Simulation summary

ordered Mo0.5W0.5S2 (space group P-6m2, hexagonal), neutral W(Mo) defect, 24-atom supercell, referenced to the pure elements; SevenNet-l3i5 (machine-learned potential) (remark: doubtful: it includes the strain energy of another functional's geometry); E_form 0.1 eV
Sn3Ge5 (space group P3m1), neutral Sn-on-Ge antisite (site 3 of 5), 32-atom cell, Sn-rich; optB86b-vdW (remark: doubtful: it includes the strain energy of another functional's geometry); E_form 0.2 eV
ordered Hf0.25Ti0.75O2 (space group Immm, orthorhombic), neutral Hf(Ti) defect (site 2 of 2), 36-atom supercell, referenced to the pure elements; revPBE (remark: doubtful: it includes the strain energy of another functional's geometry); E_form -1.0 eV
Ag2Al5 (space group R-3m, rhombohedral), neutral Ag(i) defect, 28-atom cell, Al-rich growth conditions; SCAN (remark: doubtful: it includes the strain energy of another functional's geometry); E_form 2.6 eV
ordered In0.5Ga0.5As (space group R3m, rhombohedral), neutral In(Ga) defect (site 1 of 2), 32-atom supercell, referenced to the pure elements; DFT (PBE); E_form 0.2 eV
Bi4Sb2Te9, neutral Bi(Sb) defect in a sheet, 30-atom supercell, referenced to the pure elements; DFT-LDA (remark: doubtful: it includes the strain energy of another functional's geometry); E_form -0.2 eV
MgZn2O3 (space group I-4m2, tetragonal), neutral V(O) defect (next to 2 Mg and 2 Zn), 30-atom supercell, referenced to the pure elements; vdW-DF-cx; E_form 5.3 eV
ordered Hf0.5Ti0.5N (space group P1, triclinic), neutral V(Ti) defect (site 1 of 3), 24-atom supercell, referenced to the pure elements; DFT (PBE); E_form 2.5 eV
CrCS (space group Pmn21, orthorhombic), neutral V(C) defect, 24-atom supercell, referenced to the pure elements; r2SCAN meta-GGA (remark: doubtful: it includes the strain energy of another functional's geometry); E_form -1.2 eV
barium aluminum tantalate (space group P4/mmm, tetragonal), neutral V(Ta) defect, 40-atom supercell, referenced to the pure elements; revPBE (remark: doubtful: it includes the strain energy of another functional's geometry); E_form 14.2 eV
LiYCu4 (space group F-43m, cubic), neutral V(Cu) defect, 24-atom supercell, referenced to the pure elements; SevenNet-l3i5 (machine-learned potential); E_form 1.1 eV
In3P2As (space group P3m1, trigonal), neutral V(In) defect (next to 4 P), 24-atom supercell, referenced to the pure elements; DFT (PBE) (remark: doubtful: it includes the strain energy of another functional's geometry); E_form 3.4 eV
3R-copper indium oxide, neutral O(i) defect, 28-atom supercell, referenced to the pure elements; DFT (PBEsol); E_form -0.4 eV
MgZnO2 (space group Cm), neutral Mg vacancy (site 3 of 4), 32-atom cell, from the pure elements; r2SCAN meta-GGA (remark: doubtful: it includes the strain energy of another functional's geometry); E_form 8.6 eV
ordered Ta0.5Nb0.5N (space group P-6m2, hexagonal), neutral V(N) defect, 48-atom supercell, referenced to the pure elements; r2SCAN meta-GGA; E_form 3.1 eV
YScInN3 (space group Pmmm, orthorhombic), neutral V(Sc) defect, 24-atom supercell, referenced to the pure elements; DFT (PBE); E_form 8.3 eV